First-principles data

When Al3As4BiGa2 (R3m, #160) is calculated with PET-OMat-S (machine-learned potential), the C44 is 29.63 GPa, the Poisson's ratio νH in the Hill approximation is 0.257, the polycrystalline longitudinal sound velocity is 4.519 km/s, the transverse sound velocity vt of the polycrystalline aggregate is 2.585 km/s and the elastic-constant Debye temperature TD is 290.7 K.
We ran DFT (r2SCAN) on Ba2OP2Pb2 (I4/mmm, #139) and found that its V/N is 28.2 Å³/atom.
We ran OFR2 on TiAg2 (I4/mmm) (remark: doubtful: it includes the strain energy of another functional's geometry) and found that its ΔE relative to P4/nmm is 68.13 meV per atom.
When FePtRhV (Pmmm, #47) (uniaxial strain ε = +0.5% along [001]) is calculated with r2SCAN+rVV10 (remark: doubtful), the magnetic moment is 0.42 μ_B/atom.
When CoIrV (P63/mmc, #194) ((0001)-plane biaxial strain: +1.5%, cell clamped out of plane) is calculated with hybrid DFT (HSE06), the density of states within about 0.2 eV of the Fermi energy is 0.446 states/eV per atom, the total energy per atom referenced to zero strain is 12.65 meV per atom and the average in-plane stress (tensile positive) is 10.89 GPa.
We ran hybrid DFT (HSE06) on STe3Zn4 (Amm2, #38) and found that its calculated Eg (direct) is 1.416 eV.
When Br2ClCs4F4I (Amm2, #38) is calculated with r2SCAN+SOC, the V/N is 31.5 Å³/atom.
We ran MN15-L on CNNbTi (P-6m2, #187) (same cell size and shape as NbMoCN) and found that its calculated VBM–CBM gap is 0.00 eV.